Computed values

tetragonal Sc5Al3 (I4/mcm)
functional: GAM
volume: 20.5 Å³/atom

monoclinic SrPb5Te6 (C2/m)
functional: HSE06
volume: 35.2 Å³/atom

MgY2SnO6 (P-6m2)
functional: HSE06
volume: 13.3 Å³/atom

hexagonal ZrNi2Cd3 (P6/mmm)
functional: PET-OMat-S (machine-learned potential)
volume: 18.2 Å³/atom

tetragonal Ca2NiGa3Al4 (P-4m2)
functional: vdW-DF3-opt1
volume: 18.6 Å³/atom

WRu3CoSi5 (P4mm), +2.4% biaxial strain in the (001) plane
functional: HSE12s
volume: 12.4 Å³/atom

trigonal IrGe4 (P3_121), (0001) in-plane biaxial strain of -1.5%
functional: HISS
volume: 16.7 Å³/atom

tetragonal Sb4GaAs5 (I-4)
functional: GGA-PBEsol
volume: 26.7 Å³/atom

triclinic C2H6N10S2 (P-1), under an applied pressure of 6 GPa
functional: r2SCAN+D3(BJ)
volume: 8.8 Å³/atom

monoclinic Sc4AsTeSeS (P2/m)
functional: GGA-PBEsol
volume: 20.1 Å³/atom

NbIr2 (Fd-3m)
functional: GGA-PBEsol
volume: 15.7 Å³/atom

tetragonal ordered BaIn2.5Al1.5 (P-4m2), under an applied pressure of 1.5 GPa
functional: PET-MAD-S 1.6 (machine-learned potential)
volume: 26.6 Å³/atom